{"compound": "Ta2SiSeTe", "space_group": "P3m1", "system": "+2% uniaxial strain parallel to [1-100]", "method": "HSE06+D3(BJ)", "D(E) averaged from about 0.2 eV below to about 0.2 eV above EF [states/eV per atom]": 0.198}
{"compound": "Ta7Co", "space_group": "Pm-3", "method": "PBEsol", "D(E) averaged from about 0.2 eV below to about 0.2 eV above EF [states/eV per atom]": 1.003}
{"compound": "CdHf2Mo", "space_group": "P4/mmm", "method": "vdW-DF-C09", "D(E) averaged from about 0.2 eV below to about 0.2 eV above EF [states/eV per atom]": 0.754, "average vF [10⁵ m/s]": 3.804}
{"compound": "PdAuSb4", "space_group": "P4/mmm", "method": "r2SCAN", "D(E) averaged from about 0.2 eV below to about 0.2 eV above EF [states/eV per atom]": 0.344, "Voigt–Reuss–Hill shear modulus [GPa]": 10.11, "VRH-averaged elastic modulus E [GPa]": 29.18, "single-crystal elastic constant C11 [GPa]": 97.89, "single-crystal elastic constant C12 [GPa]": 87.32, "single-crystal elastic constant C13 [GPa]": 71.57}
{"compound": "MgCu2Zn3Si2", "space_group": "P3m1", "method": "OFR2", "D(E) averaged from about 0.2 eV below to about 0.2 eV above EF [states/eV per atom]": 0.278}
{"compound": "Ti3GaC", "space_group": "Pm-3m", "method": "vdW-DF", "D(E) averaged from about 0.2 eV below to about 0.2 eV above EF [states/eV per atom]": 0.682}
{"compound": "MnCo2Ni5", "space_group": "Cmmm", "method": "LDA", "D(E) averaged from about 0.2 eV below to about 0.2 eV above EF [states/eV per atom]": 1.306, "spin polarisation near the Fermi level [%]": -28.37, "largest on-site spin moment [Bohr magnetons]": 2.525}
{"compound": "L12 TiAl3", "space_group": "Pm-3m", "system": "+0.75% biaxial strain in the (001) plane", "method": "PBEsol", "D(E) averaged from about 0.2 eV below to about 0.2 eV above EF [states/eV per atom]": 0.599, "average vF [10⁵ m/s]": 5.155, "strain energy per atom [meV/atom]": 1.013, "direction-averaged in-plane stress σip (positive for tension) [GPa]": 1.630}